Computed values

* InGaZnO4 (P2/m, No. 10), Ir_Ga, Ga and Zn ordered in rows, charge +1, spin 1/2, about Cs symmetry, nucleus: Ir with 5 O at 1.89 to 2.06 Å, part of the defect and with the most spin: HSE06 (remark: transition-metal guests' couplings missed their lab check; much of the isotropic part may be the PAW potential's error; the PAW potential made test molecules' isotropic parts too large; the orbital term is left out, and may be large; the isotropic part lacks core polarization; in a test radical the isotropic part was over 25% off the all-electron value) ¹⁹³Ir A-tensor principal component of least magnitude -49.6 MHz, intermediate-magnitude principal value of the ¹⁹³Ir hyperfine tensor -73.2 MHz, ¹⁹³Ir A-tensor principal component of greatest magnitude -135 MHz